Simulation summary

Formula & Symmetry & Case & Method & a-axis lattice constant [angstrom] & b-axis lattice constant [angstrom] & c-axis lattice parameter [angstrom] & Theoretical density [g cm⁻³] & Nearest-neighbor distance averaged over all atoms [angstrom] & d$_{min}$(Nb–first shell) [angstrom] \\
\hline
orthorhombic ScNbO$_{4}$ & Cmmm, #65 & uniaxial strain ε = -0.75% along [100] & GGA-PBE & 6.651 & 6.916 & 3.142 & 4.638 & 2.003 & 1.958 \\